With PET-OMAD-S (machine-learned potential), we obtain for the (001) surface of PdAg2 in I4/mmm (17.8 Å film) a specific surface energy of 1.14 J/m².
With PBEsol, we obtain for the Zn2CdSe3 (10-10) surface in P31m (18.4 Å thick film) a specific surface energy of 0.32 J/m².
With PBEsol, we obtain for the (010) surface of Hg2Zn3Se3Te2 in Cm (8.5 Å film) a specific surface energy of 0.25 J/m².
With r2SCAN, we obtain for the FeTa (110) surface in Pm-3m (6.4 Å thick film) (remark: doubtful: it includes the strain energy of another functional's geometry) a specific surface energy of 2.78 J/m².